- (100)-oriented Na2AgPS4 surface (space group P2_1, no. 4): learned potential, on a structure that it relaxed and DFT didn't E_ads of H2O (MLIP energy and geometry, no DFT relaxation) -0.77 eV